Task: estimate the DFT (PBEsol) result for the (010) surface plane of tantalum pentoxide in #65 (film 13.0 angstroms in thickness).
Answer: γ_surf 0.8 J/m²

Q: What does SevenNet-l3i5 (machine-learned potential) give for the (010) surface plane of C3 Mo1 Si2 in #44 (film 19.2 angstroms in thickness)?
A: The γ_surf is 1.7 J/m².

Q: What does DFT (PBE) give for the (001) surface plane of B20 cobalt monogermanide in #198 (film 9.3 angstroms in thickness) (remark: doubtful)?
A: The γ_surf is 1.3 J/m².

Task: estimate the DFT (PBE) result for the (10-10) surface of AlInO3 in P63/mmc (5.6 Å film) (remark: doubtful: it includes the strain energy of another functional's geometry).
Answer: γ_surf 0.8 J/m²

Task: estimate the DFT (PBE) result for the (100) surface plane of Ge2 Lu1 Ni2 in #139 (film 8.1 angstroms in thickness).
Answer: γ_surf 1.4 J/m²

Q: What does PW91 give for the (001) surface of MgHf2O5 in Cmcm (10.5 Å film) (remark: doubtful: it includes the strain energy of another functional's geometry)?
A: The γ_surf is 1.8 J/m².

Task: estimate the DFT (PBEsol) result for the (100) surface plane of ordered CdSe0.4Te0.6 in #119 (film 9.0 angstroms in thickness).
Answer: γ_surf 0.3 J/m²

Task: estimate the PET-OMat-S (machine-learned potential) result for the (10-10) surface plane of C2 Si1 Ta1 in #186 (film 5.5 angstroms in thickness).
Answer: γ_surf 1.7 J/m²

Q: What does PET-OMat-S (machine-learned potential) give for the (11-20) surface plane of As1 In2 N1 in #156 (film 7.7 angstroms in thickness)?
A: The γ_surf is 0.2 J/m².

Q: What does PW91+U give for the (0001) surface of AgCu3O2 in R-3m (6.2 Å film) (remark: doubtful: it includes the strain energy of another functional's geometry)?
A: The γ_surf is 0.3 J/m².

Task: estimate the DFT (PBEsol) result for the (110) surface plane of C11b tungsten disilicide (film 9.1 angstroms in thickness).
Answer: γ_surf 2.5 J/m²

Q: What does SevenNet-l3i5 (machine-learned potential) give for the (10-10) surface plane of Co1 Te2 Zn1 in #164 (film 7.3 angstroms in thickness)?
A: The γ_surf is 0.3 J/m².

Q: What does DFT (r2SCAN) give for the (010) surface plane of Al2 Cu1 Ni1 in #8 (film 4.4 angstroms in thickness) (remark: doubtful: it includes the strain energy of another functional's geometry)?
A: The γ_surf is 1.9 J/m².

Q: What does WC give for the (110) surface plane of zinc blende gallium bismuthide (film 9.1 angstroms in thickness)?
A: The γ_surf is 0.4 J/m².

Task: estimate the DFT (PBEsol) result for the (100) surface plane of ordered GaP0.4As0.6 in #44 (film 3.9 angstroms in thickness).
Answer: γ_surf 0.6 J/m²

Q: What does EAM (force field) give for the (0001) surface of hcp Co in P63/mmc (9.9 Å film)?
A: The γ_surf is 2.3 J/m².
In the lab, Co (β (HCP), P63/mmc) shows a mean surface energy of 2.1 J/m².

Task: estimate the PET-MAD-S 1.6 (machine-learned potential) result for the (100) surface of GaAlAs2 in Pmn21 (10.1 Å film).
Answer: γ_surf 0.8 J/m²

Task: estimate the SevenNet-0 (machine-learned potential) result for the (010) surface plane of ordered Ge0.5Si0.5O2 in #7 (film 14.3 angstroms in thickness).
Answer: γ_surf 1.4 J/m²

Q: What does DFT (r2SCAN) give for the (100) surface of SnO2 in P42/nmc (7.2 Å film) (remark: doubtful: it includes the strain energy of another functional's geometry)?
A: The γ_surf is 1.2 J/m².

Task: estimate the DFT (LDA) result for the (001) surface of MnS in Fm-3m (9.9 Å film) (remark: not the ground state).
Answer: γ_surf 0.7 J/m²

Q: What does DFT (PBE) give for the (100) surface plane of orthorhombic SRO (film 5.5 angstroms in thickness) (remark: doubtful: it includes the strain energy of another functional's geometry)?
A: The γ_surf is 0.9 J/m².

Q: What does DFT (PBEsol) give for the (010) surface plane of distrontium cuprate in #71 (film 7.8 angstroms in thickness)?
A: The γ_surf is 1.0 J/m².

Task: estimate the PBEsol+U result for the (110) surface plane of rutile titanium dioxide in #136 (film 6.5 angstroms in thickness) (remark: doubtful: it includes the strain energy of another functional's geometry).
Answer: γ_surf 0.5 J/m²
As measured, TiO2 (rutile, P42/mnm) has a mean surface energy of 2.2 J/m² (calorimetry).

Q: What does DFT (PBEsol) give for the (11-20) surface plane of tungsten phosphide in #187 (film 9.6 angstroms in thickness)?
A: The γ_surf is 2.7 J/m².